rMS-RPBEl run on Al₄NiLu₂Si₂ (space group I4/mmm, no. 139) finished: volume = 17.4 Å³/atom
PBEsol run on TiZn₂Te₄ (space group I-42m, no. 121) finished: volume = 30.0 Å³/atom